Simulation summary

hydrogen interstitial near the heterointerface of an amorphous La₂O₃ film on amorphous HfO₂, depth of 5.2 Å in amorphous HfO₂ from interface 1, 1 O neighbor(s) in charge state +1, 3 Hf neighbor(s) in charge state -1, EF = E_VBM of a-La₂O₃, referenced to molecular H₂ / HSE06 hybrid DFT (remark: one site in one model; the H stays a proton, with its electrons on the stack's own atoms; not checked against measurements) / defect formation energy E_f for q = 0 2.56 eV
amorphous In-Ga-O with In:Ga = 1:2, O atom (bonded to 1 In and 2 Ga; 2.61 Å from the defect) at interstitial H (charge -1; as H on metal; nearest metals Ga at 1.7 Å, In at 2.1 Å, Ga at 2.5 Å, Ga at 3.1 Å and Ga at 3.4 Å) / r2SCAN meta-GGA (remark: such values missed their lab check; a learned potential made the glass; usually not the lowest form at this charge) / ¹⁷O quadrupole coupling constant (C_Q) 5.24 MHz / η (EFG) 0.71
B4 ZnO, pair made of a tin-for-zinc substitution and a silver-for-zinc substitution, charge +2, spin 1/2, about C1 symmetry, nucleus: O with 3 Zn at 1.95 to 2.00 Å and 1 Ag at 2.03 Å, 2.03 Å from the atom with the most spin / HSE06 hybrid DFT / oxygen-17 hyperfine interaction tensor eigenvalue closest to zero 5.00 MHz / intermediate-magnitude principal value of the ¹⁷O hyperfine tensor 5.09 MHz / ¹⁷O HFC principal value Aii (greatest in magnitude) -90.4 MHz / core-polarisation term of the isotropic ¹⁷O HFCC 27.4 MHz
reaction Ru(C2H5)Cp(CO)2* + O* → Ru(C2H5)Cp(CO)* + CO2* on Ru(10-15) precovered with 5.9 O per nm², periodic surface cell of 1.69 square nanometres / r²SCAN+rVV10//rev-vdW-DF2 (remark: the same calculation in rev-vdW-DF2 missed its lab check on clean surfaces' barriers; the layer rearranges into a higher form than its reference, and a lower one may exist; the barrier may be far too high, as the path may not begin at the reactant's lowest pose; the search may have missed a lower arrangement of the layer; the barrier may be too low, as DFT didn't follow the whole path; DFT didn't follow the whole path) / barrier height from the separately adsorbed reactants 1.35 eV
rutile TiO₂, pair made of a hydrogen interstitial defect and a magnesium-for-titanium substitution, charge 0, spin 1/2, about C1 symmetry, nucleus: O with 3 Ti at 1.93 to 1.99 Å, 2.72 Å from the atom with the most spin / HSE06 hybrid DFT (remark: this charge is never the stable one) / p contribution to the site's PAW-sphere spin magnetisation 0.028 electrons
Co monomer on Mo(110) with a quarter of the first-layer atoms replaced by Pb / transition-state theory on RPBE with r²SCAN+rVV10's prefactor (remark: not checked against measurements; a lower route may have been missed; the adatom is metastable, as it's lower once it enters or rearranges the surface; the added element's arrangement is assumed) / single-path hopping rate in the most favorable direction at 25 °C 3.5e-06 s⁻¹ / single-path hopping rate in the most favorable direction at 100 °C 0.015 s⁻¹ / single-path hopping rate in the most favorable direction at 250 °C 200 s⁻¹ / single-path hopping rate in the most favorable direction at 400 °C 39000 s⁻¹
free-standing (011) slab of nonpolar orthorhombic (Pbcn) HfO₂ with 8 cation layers, reference cell for hkl: 4.9 × 5.7 × 5.2 Å, adsorbate loading per face: 2 H₂O per 38 Å² / one-shot HSE06 on r²SCAN+rVV10 orbitals and geometries (remark: not checked against measurements; sensitive to the arrangement of H) / ionisation energy change ΔIE from the bare film (bulk band-edge reference, two-face average) -0.45 eV
wurtzite AlN (P63mc), Ca on Al's site next to interstitial H, charge 0, atom: Ca with 5 N at 2.19 to 2.94 Å, part of the defect / r²SCAN ΔSCF (remark: such values missed their lab check, which had only other elements) / Ca 2p BE shift referenced to the calcium-on-aluminum defect with charge -1 1.13 eV / initial-state Ca 2p binding-energy shift with respect to the Ca_Al defect with charge -1 1.12 eV / core-hole screening contribution to the Ca 2p binding-energy shift with respect to substitutional Ca_Al with charge -1 0.01 eV
hafnon (HfSiO₄), platinum interstitial defect / HSE06 hybrid DFT (remark: a further charge may be stable; a lower state may be missing; this method missed its lab check) / q_max (stable charge states) 4 e / lowest value of q among the stable charge states -4 e
polar orthorhombic (Pca21) ZrO2 with Al on 3.12% of the cation sites and Cl on 1.56% of the anion sites, stress-free, one quasi-random Zr31AlO63Cl cell / r2SCAN meta-GGA (remark: not checked against measurements) / mean electronic dielectric constant 4.99
h-BN (P63/mmc), vacancy of B, at the measured lattice, charge 0, spin 1/2, about C2v symmetry, nucleus: N with 3 B at 1.45 to 1.46 Å, 4.42 Å from the atom with the most spin, mean of 2 alike / r²SCAN on HSE06 geometries (remark: may be spin-contaminated; in a test radical the isotropic part was over 25% off the all-electron value) / ¹⁴N isotropic hyperfine coupling constant -12.2 MHz / ¹⁴N anisotropic hyperfine constant b (A∥ = a + 2b) -2.66 MHz
reaction Sc(CH3C(O)CHC(CH2)O)(acac)* → Sc(acac)* + CH3C(O)CHC(CH2)O* on Sc/Si-terminated ScSi(010) (axes c < a < b), acac: acetylacetonate / RPBE//rev-vdW-DF2 (remark: only an estimate, as no saddle converged) / barrier height from the adsorbed reactant to the transition state 2.55 eV
arsenic vacancy (V_As) close to the interface of gallium-terminated GaAs(001) with Al₂O₃, 4.7 Å deep in GaAs, measured from interface 1 (upper cation-terminated (001) face of GaAs against Al₂O₃), 4 Ga neighbours / HSE06 hybrid DFT (remark: one site in one model; a metastable level; this method missed its lab check) / E(0/-1) − EV, with EV of amorphous Al₂O₃ 3.41 eV / depth of the (0/-1) defect level below the conduction band edge of amorphous Al₂O₃ 2.03 eV
wurtzite GaN, pair made of a nitrogen vacancy and an indium-for-gallium substitution, charge +2, spin 1/2, about Cs symmetry, nucleus: In with 3 N at 2.10 to 2.11 Å, part of the defect and with the most spin / r²SCAN on HSE06 geometries (remark: the isotropic part lacks core polarization) / ¹¹⁵In isotropic hyperfine constant 635 MHz / axial component of the ¹¹⁵In hyperfine tensor, (A∥ − a_iso)/2 90.3 MHz
borophosphosilicate glass (BPSG) with 3 B and 2 P atoms per 14 Si atoms (Si₂₈B₆P₄O₇₅ cell), reaction Si-O + CH3OH → Si-OCH3 + H-O of one molecule with one Si-O bond, at one typical 1.62 Å bond of the attacked SiO4 unit, leaving O shared by 2 Si with a bond angle of 143°, molecule adjacent prior to reaction / r²SCAN+rVV10 (remark: the glass is a bond-switching model) / Si(attacked)–O(leaving) distance 1.62 Å / internuclear distance r between the attacked silicon and the oxygen of the attacking molecule 2.97 Å / distance d(O–H) between the molecule's O and the H being transferred 0.97 Å / internuclear distance r from the migrating H to the leaving-group O 3.06 Å
polar orthorhombic (Pca21) HfO2 with uncompensated vacancies on 1.56% of the O sites, clamped to the polar phase's (001) plane at 0% biaxial strain, in its own lowest orientation, Hf32O63 cell / r²SCAN+rVV10 / ECN(Hf) 6.7 / d_mean(Hf), bond length 2.130 Å / ECN(O) 3.4 / d_mean(O), bond length 2.129 Å